tetragonal RbKNb2O6 (P4/mmm, #123), spin-restricted
functional: r2SCANh
theoretical smallest direct band-gap energy Eg,dir: 2.83 eV
density: 5.25 g/cm^3